Computed values

With transition-state theory on optB88-vdW//r²SCAN+rVV10, we obtain for the reaction Ru(acac)(CO)2* + H2 → RuH(CO)2* + Hacac on amorphous SiO2 with 4.1 OH per nm², carrying the product of O-H* + Ru(acac)2(CO)2 → O-Ru(acac)(CO)2* + Hacac (lateral cell area 1.45 nm², under 10 Pa of gas) (remark: not checked against measurements; one patch of a glass that a learned potential made; the precursor's own reaction is doubtful; the slab has a lower form) an Arrhenius parameter E_a for the rate constant from the adsorbed state at 250 °C of 0.80 eV, a decadic logarithm of the rate coefficient in s⁻¹ for reaction out of the adsorbed state at 250 °C of 4.5, a log10 of the rate constant of the reverse reaction in s⁻¹ at 250 °C of 4.0, a k_B T² d ln k_des/dT for the gaseous product at 250 °C of 1.64 eV, a common logarithm of k_des in s⁻¹ for the volatile product at 250 °C of 2.5 and a log10 of the fraction of impinging molecules that react at 250 °C of -7.3.